First-principles data

rhombohedral CuSb₃P₆O₂₄ (R3, #146) by r²SCAN → elastic constant (C15) 4.0 GPa